Computed values

When a neutral cesium monovacancy (V_Cs) in Cs2LuAgCl6 (Fm-3m) (40-atom cell) is calculated with r²SCAN+D3(BJ), the net spin magnetic moment per cell is 1 μ_B and the largest atomic spin magnetic moment is 0.117 μ_B.
We ran r²SCAN+rVV10 on a cadmium-on-indium substitution (Cd_In) in InGaS3 (P61) (1 in 6) and found that its net spin magnetic moment per cell is 1 μ_B and its largest atomic spin magnetic moment is 0.227 μ_B.
When a gold-on-mercury substitution (Au_Hg) in ordered Hg0.25Zn0.75O (Pmn21) (1 in 4) is calculated with r²SCAN+D4, the net spin magnetic moment per cell is 0.996 μ_B and the largest atomic spin magnetic moment is 0.287 μ_B.
We ran mTASK on a niobium-on-magnesium substitution (Nb_Mg) in magnesium silicide (Fm-3m) (3.85% Nb) (remark: doubtful) and found that its net spin magnetic moment per cell is 3 μ_B.